Q: What does DFT-HSE06 give for the (001) facet of WVO4 (No. 113) (film 11.1 angstroms in thickness)?
A: The magnetic moment per atom is 0.33 μ_B/atom.